Calculated properties

[HSE06 hybrid DFT] Sr2CN2ClBr (space group Cm): lattice constant a = 9.782 Å, lattice constant b = 4.310 Å, lattice constant c = 7.484 Å, β of the conventional cell = 97.26 °
[HSE06 hybrid DFT] scheelite-type BaMoO4: lattice constant a = 5.622 Å, lattice constant c = 12.78 Å, density = 4.887 g/cm³, mean distance to the nearest neighbour = 1.928 Å, mean distance from Ba to its 8 nearest neighbours = 2.780 Å [experimental value: a = 5.58, c = 12.821 Å (scheelite), density 4.975 g/cm³ (scheelite)]
[r2SCAN meta-GGA] La2Ag2Al3 (space group C2/m), Si substituting for Al (5-fold site), 1 in 12: lattice constant a = 10.99 Å, lattice constant b = 4.592 Å, lattice constant c = 6.842 Å, mean distance from the doped site to its 5 nearest neighbours = 2.714 Å, change in volume per atom = -0.450 %
[r2SCAN meta-GGA] Ti3TaC (space group C2/m), N substituting for C, 1 in 6: lattice constant a = 9.680 Å, lattice constant b = 4.228 Å, lattice constant c = 8.163 Å, mean distance from the doped site to its 6 nearest neighbours = 2.079 Å, change in volume per atom = -0.486 %
[r2SCAN meta-GGA] LaIr4B4 (space group P42/n), Al on the B site, substituted fraction x = 1/16: lattice constant a = 7.747 Å, lattice constant c = 4.020 Å, mean distance from the doped site to its 5 nearest neighbours = 2.338 Å, change in volume per atom = 2.284 %
[r2SCAN meta-GGA] CoNi2Zn (space group R-3m): lattice constant a = 2.513 Å, lattice constant c = 24.46 Å, density = 9.000 g/cm³, mean distance to the nearest neighbour = 2.473 Å, shortest distance between two atoms = 2.459 Å
[r2SCAN+D3(BJ)] HfPd2Te6 (space group P-3m1): lattice constant a = 4.015 Å, lattice constant c = 17.38 Å
[GGA-PBEsol] Ba2SnTiO6 (space group Fm-3m): lattice constant a = 8.094 Å, density = 6.729 g/cm³, mean distance to the nearest neighbour = 2.160 Å, mean distance from Ba to its 12 nearest neighbours = 2.862 Å
[r2SCAN meta-GGA] Nb2W5C2N5 (space group P-6m2): lattice constant a = 2.908 Å, lattice constant c = 19.99 Å
[r2SCAN meta-GGA] Ge2O3, S substituting for O in a sheet, 1 in 18: lattice constant a = 4.909 Å, height between the outermost atoms = 4.260 Å, mean distance from the doped site to its 3 nearest neighbours = 2.350 Å, change in area per atom = 2.124 %
[r2SCAN meta-GGA] Sc3In5 (space group Cmmm): lattice constant a = 8.896 Å, lattice constant b = 8.981 Å, lattice constant c = 4.509 Å
[r2SCAN meta-GGA] RuPt2NiAl4 (space group I4/mmm): lattice constant a = 5.775 Å, lattice constant c = 6.457 Å
[r2SCAN meta-GGA] Ca2Ru3O8 (space group P1), N on the O site (site 7 of 8), substituted fraction x = 1/16: lattice constant a = 5.027 Å, lattice constant b = 6.161 Å, lattice constant c = 6.307 Å, mean distance from the doped site to its 2 nearest neighbours = 1.785 Å, change in volume per atom = 0.051 %
[r2SCAN meta-GGA] rhombohedral La2CoMnO6, Al on the Mn site, substituted fraction x = 1/4: lattice constant a = 5.513 Å, lattice constant c = 13.22 Å, mean distance from the doped site to its 6 nearest neighbours = 1.908 Å, change in volume per atom = -0.040 %
[GGA-PBEsol] Y3RuO6 (space group R-3): lattice constant a = 9.683 Å, lattice constant c = 9.425 Å
[r2SCAN meta-GGA] Sc10Ge3Te3 (space group P31m), Al substituting for Ge, 1 in 9: lattice constant a = 8.223 Å, lattice constant c = 5.837 Å, mean distance from the doped site to its 11 nearest neighbours = 3.042 Å, change in volume per atom = 0.428 %
[r2SCAN meta-GGA] ScAuZnIn (space group F-43m): lattice constant a = 6.666 Å, density = 9.464 g/cm³, mean distance to the nearest neighbour = 2.887 Å, shortest distance between two atoms = 2.887 Å
[r2SCAN meta-GGA] Zr2S3 (space group C2/m): lattice constant a = 6.291 Å, lattice constant b = 10.90 Å, lattice constant c = 6.345 Å, density = 4.508 g/cm³, mean distance to the nearest neighbour = 2.543 Å, β of the conventional cell = 109.3 ° [experimental value: Zr2S3 (cubic): density 4.29 g/cm³ (theoretical density)]
[r2SCAN meta-GGA] Sr2YAg2 (space group P4/mbm), Au on the Ag site, substituted fraction x = 1/12: lattice constant a = 8.157 Å, lattice constant c = 4.705 Å, mean distance from the doped site to its 9 nearest neighbours = 3.258 Å, change in volume per atom = -0.468 %
[r2SCAN meta-GGA] ZrTi2N3 (space group P-3m1), Pb on the Zr site, substituted fraction x = 1/8: lattice constant a = 3.090 Å, lattice constant c = 15.26 Å, mean distance from the doped site to its 6 nearest neighbours = 2.424 Å, change in volume per atom = 1.680 %
[r2SCAN meta-GGA] InGaP2 (space group P-4m2), Si on the P site (next to 4 In), substituted fraction x = 1/12: lattice constant a = 3.979 Å, lattice constant c = 17.43 Å, mean distance from the doped site to its 4 nearest neighbours = 2.557 Å
[r2SCAN meta-GGA] Cr4VTe8 (space group P-3m1): lattice constant a = 7.902 Å, lattice constant c = 6.232 Å
[r2SCAN+D3(BJ)] Zr2TiS6 (space group P-3m1), P on the S site (site 2 of 3), substituted fraction x = 1/24: lattice constant a = 3.594 Å, lattice constant c = 17.15 Å, mean distance from the doped site to its 3 nearest neighbours = 2.581 Å, change in volume per atom = -1.126 %
[r2SCAN+D3(BJ)] ZrTiSnS6 (space group P3m1), Ga on the Ti site, substituted fraction x = 1/4: lattice constant a = 3.611 Å, lattice constant c = 17.13 Å, mean distance from the doped site to its 6 nearest neighbours = 2.475 Å, change in volume per atom = -0.838 %